Calculated properties

[Zn(C2H3O2)3(H2O)3]- in aqueous media (octahedral, singlet, ligand bound by 3 carboxyl O; ligand, in any protonation state: acetate) was studied in B3LYP-D4/C-PCM with no outer waters, where its shortest bond length from Zn to the ligand's carboxyl O equals 2.075 Å, its longest bond length from Zn to the ligand's carboxyl O equals 2.089 Å, its shortest bond length from Zn to water equals 2.148 Å and its longest bond length from Zn to water equals 2.258 Å.